[LAK on r2SCAN geometries] amorphous InGaZnO4 with a low mass density of 5.53 g cm⁻³, O atom (bonded to 2 Ga and 1 Zn; 3.62 Å from the defect) at an O vacancy (charge +2; the missing O was bonded to 2 Ga and 2 Zn; nearest metals Zn at 2.1 Å, Ga at 2.3 Å, Ga at 2.4 Å, Zn at 2.4 Å and Ga at 2.9 Å) (remark: such values missed their lab check; a learned potential made the glass): C_Q(¹⁷O) = 4.42 MHz